Simulation summary

r2SCAN+rVV10 run on Ru/o-ZrO2/Ru stack in short circuit ((111)-oriented Pca2_1 film, (0001)-oriented metal), 6 cation planes thick, hcp Ru strained to fit the film, abrupt single-domain model, polarization counted from cubic fluorite, with 1/2 O added for each outermost cation at its top interface, polarized toward the top interface, at the interface that the polarization points away from (remark: not checked against measurements) finished: interfacial O–Ru contact density (O in the film, Ru in the electrode) = 10.9 per nm², length of the shortest contact between oxygen in the film and ruthenium in the electrode = 1.97 Å, avg. contact length, film O to electrode Ru = 2.17 Å, interfacial Zr–Ru contact density (Zr in the film, Ru in the electrode) = 30.6 per nm², length of the shortest contact between zirconium in the film and ruthenium in the electrode = 2.98 Å, avg. contact length, film Zr to electrode Ru = 3.42 Å